We ran PBEsol ΔSCF on r2SCAN+rVV10 geometries on an O atom (in C4H13HfN2O; bonded to H and Hf) of the adsorbed product of the step O-Hf(NMe2)3* + H2O → O-Hf(NMe2)2(OH)* + HNMe2 (earlier: Hf(NMe2)4 binds at O-H and loses NMe2 as HNMe2) on hydroxylated monoclinic HfO2(-111), with 2.3 terminal OH and 2.3 bridging OH per nm² (coverage 0.76 per nm²) (remark: its lab check passed, but had no case like this; the product may have lower forms) and found that its core-level O 1s binding energy (from the vacuum level of the adsorbate-free surface, calibrated to one measured line) is 536.73 eV and its core-level O 1s binding-energy shift (relative to the substrate's own line) is 1.38 eV. We ran PBE0-D3(BJ) on the gas-phase reaction BH2Me → BH2 + Me and found that its B-C distance to the leaving ligand in the reactant is 1.548 Å, its total Wiberg-Mayer bond order to the leaving ligand is 1.09, its relaxed force constant of the bond that breaks is 391 N/m, its Bader charge on the leaving ligand in the reactant is -0.66 e and its electronic dissociation energy to unrelaxed fragments is 502 kJ/mol. When a freestanding MoS2 monolayer with adsorbed AlCl3 (molecularly adsorbed at 0.72 per nm²) is calculated with ωB97M-V//r2SCAN+rVV10 (remark: not checked against measurements; counts from the monomer, though the vapour can be largely dimers), the adsorption energy (negative if bound) is -0.80 eV. When the aqueous deprotonation with ligand loss [ZnF(H2O)5]⁺ → [ZnF(OH)(H2O)3] + H2O + H⁺ is calculated with PBE0-D3(BJ)/SMD//B3LYP-D4 with no outer waters and a literature proton hydration energy (remark: the same calculation in ωB97M-V/SMD missed its lab check; the method's mean absolute error on like measurements is 4.1 log units), the pKa at 25 °C is 9.6. When Te migration by the vacancy mechanism in 4H-SiC (P63mc) (path: the lowest for long-range travel within one plane, on Si's site, paired with a vacancy of Si, charge +1) is calculated with DD-r2SCAN (remark: a rival form or path lies close; not checked against measurements), the migration volume (positive if pressure raises the barrier) is 12.1 Å³. We ran rev-vdW-DF2 on substitutional Ag on one Si site 3.1 Å below the Si-terminated PtSi(011) surface (lattice parameters b < a < c) and found that its height of Ag above the clean surface's top atoms is -2.96 Å, its displacement of Ag from the lattice site is 0.10 Å, its distance from Ag to the nearest Pt is 2.66 Å, its distance from Ag to the nearest Si is 2.86 Å, its Bader charge of Ag is 0.09 e and its largest displacement of a host atom is 0.39 Å. We ran transition-state theory on r2SCAN+rVV10 on one adsorbed Al atom at a B-type step (triangular microfacet) of Al(111) with an alternating Al–In step edge (remark: this method missed its lab check on barriers; the adatom is metastable, as it's lower once it enters or rearranges the surface; the added element's arrangement is assumed) and found that its rate per path of hopping on the terrace (25 °C) is 1.1e+11 s⁻¹. When the reaction PCl3(g) → PCl2* + Cl* (dissociative adsorption) at the two atoms of one dimer (bare Si and bare Si) on 2×1-reconstructed Si(001) with all other surface sites terminated by Cl (slab area 2.36 nm² per cell) is calculated with transition-state theory on HSE06-D3(BJ)//r2SCAN+rVV10 with a ωB97M-V cluster correction (remark: r2SCAN+rVV10 missed its lab check on barriers), the log10 of the rate of crossing the barrier in s⁻¹ (from the gas at 1 Torr, per free site, 600 °C) is 4.2, the log10 of the rate of crossing the barrier in s⁻¹ (from the gas at 1 Torr, per free site, 800 °C) is 3.7, the log10 of the rate of crossing the barrier in s⁻¹ (from the gas at 1 Torr, per free site, 1000 °C) is 3.4, the log10 of the rate constant of crossing the barrier in s⁻¹ (from the adsorbed state, 400 °C) is 11.3, the log10 of the rate constant of crossing the barrier in s⁻¹ (from the adsorbed state, 600 °C) is 11.7 and the log10 of the rate constant of crossing the barrier in s⁻¹ (from the adsorbed state, 800 °C) is 12.0. We ran r2SCAN-D4/SMD//B3LYP-D4 on the combined attack of HF and H3O⁺ on a SiF3-OSiH3 cluster representing SiO2 with Si–O bond rupture in aqueous medium (associative route in 1 M pre-associated etchant with 3 extra explicit solvent waters) (remark: this method missed its lab check) and found that its Gibbs energy of the reactant complex relative to the separated reactants (25 °C) is 25.1 kJ/mol, its Gibbs energy of the first transition state relative to the separated reactants (Si-F forms and H transfer, 25 °C) is 36.6 kJ/mol, its Gibbs energy of the first intermediate relative to the separated reactants (adduct, 25 °C) is 22.4 kJ/mol, its Gibbs energy of the second transition state relative to the separated reactants (H transfer, 25 °C) is 33.2 kJ/mol, its Gibbs energy of the second intermediate relative to the separated reactants (adduct, 25 °C) is 33.7 kJ/mol and its Gibbs energy of the third transition state relative to the separated reactants (Si-O breaks, 25 °C) is 45.7 kJ/mol. We ran r2SCAN on interstitial H in the near-interface region of the Al2O3/GaN(0001) system (5.1 Å into amorphous Al2O3 from interface 1, Ga face (0001) of GaN against Al2O3, bonded to 1 O at charge +1 and to 1 Al at charge -1) (remark: one site in one model; includes a wider rearrangement of the stack; the H stays a proton, with its electrons on the stack's own atoms; the same calculation in HSE06 missed its lab check) and found that its effective correlation energy U (charge 0) is -3.73 eV. We ran r2SCAN+rVV10 on a freestanding (001) film of orthorhombic TiO2 (brookite, space group Pbca) with a thickness of 6 cation layers (Miller indices referred to a 9.2 × 5.4 × 5.1 Å cell, 1 H2O adsorbed per 50 Å² surface cell on each side) (remark: not checked against measurements) and found that its mean bond length of OH bound to 2 cations (at the surface) is 2.06 Å and its mean Bader charge of OH bound to 2 cations (at the surface) is -0.62 e. When rutile TiO2 with 2 Y_Ti and 1 V_O per 8-f.u. cell (lowest-energy configuration found, (110) film epitaxially strained to RuO2, space group Cm, axes of the ideal rutile cell with a ≤ b) is calculated with r2SCAN+rVV10 (remark: not checked against measurements; the rutile cell is partly reconstructed; for one orientation of the dopants), the lattice constant a is 4.610 Å, the lattice constant b is 4.873 Å, the lattice constant c is 3.112 Å, the volume per formula unit is 34.21 Å³ and the largest deviation of a cell angle from 90° is 11.9 degrees. We ran optB88-vdW//rev-vdW-DF2 on an adlayer of HCOO on Mo(110) (1.12 nm² cell) (remark: lies above a mixture of thinner and denser layers in rev-vdW-DF2) and found that its mean formation energy per adsorbate (5.3 per nm², against H2O(g), CH4(g) and H2(g)) is -0.15 eV and its mean formation energy per adsorbate (8.9 per nm², against H2O(g), CH4(g) and H2(g)) is 0.37 eV. When Te_O in monoclinic ZrO2 (O site type: 4 × Zr at mean 2.21 Å, spin polarization 0 μB at q = +4 and 1 μB at q = +3) is calculated with HSE06 (remark: it has rearranged away from the named sites; one charge is never the lowest (negative U); an unsure charge correction; the host also self-traps holes; such energies were too low in their lab check), the vertical emission energy if radiative (hole capture at charge +3) is 1.55 eV and the vertical photoionization energy (hole release from charge +4) is 4.38 eV. When nitrogen substituting for oxygen in amorphous indium gallium zinc oxide (In:Ga:Zn = 3:1:1) (where the host O had bonds of 1.87 Å to Ga and 2.18, 2.25 and 2.30 Å to In, Fermi level at the bottom of the conduction band, with respect to 1/2 N2 and 1/2 O2) is calculated with DD-PBE0 (remark: a learned potential made the glass; not checked against measurements, and a related check on crystals missed; one site in one model), the formation energy (charge +1) is 6.27 eV and the formation energy (charge -1) is 3.66 eV. When gaseous Cu(acac)(OH2)⁺ (doublet, cation of: (acetylacetonato)(aqua)copper) is calculated with ωB97X-D3(BJ) (remark: a structure keeps a stray imaginary mode), the shortest Cu-O distance (center to ligand) is 1.798 Å, the longest Cu-O distance (center to ligand) is 1.959 Å, the smallest O-Cu-O angle is 96 degrees and the largest O-Cu-O angle is 163 degrees.